First-principles data

Calculations on orthorhombic Nb2VSb (Ama2, No. 40) with r2SCAN meta-GGA yield an inverse volume compressibility of 167 GPa.

Calculations on BiBO3 (R-3c) with HSE06 hybrid DFT yield a theoretical min. direct gap of 4.47 eV, a theoretical band gap with SOC of 2.98 eV and a theoretical minimum direct band gap with spin-orbit coupling of 2.98 eV.

Calculations on orthorhombic MgRhCuGa (Pmmm, No. 47) with r2SCAN meta-GGA yield a Rh 4d PDOS per atom integrated over occupied states of 8.7, an occupied Rh 4d band centre relative to EF of -2.74 eV, a Cu 3d PDOS per atom integrated over occupied states of 9.8, an occupied Cu 3d band centre relative to EF of -3.53 eV, a Ga 4s PDOS per atom integrated over occupied states of 1.2 and an occupied Ga 4s band centre relative to EF of -7.50 eV.

With r2SCAN meta-GGA, we obtain for tetragonal MnAuAsO (P4/nmm, No. 129) an average QTAIM atomic volume of Mn of 11.8 Å3, an average QTAIM atomic volume of Au of 22.0 Å3, an average QTAIM atomic volume of As of 25.5 Å3 and an average QTAIM atomic volume of O of 15.1 Å3.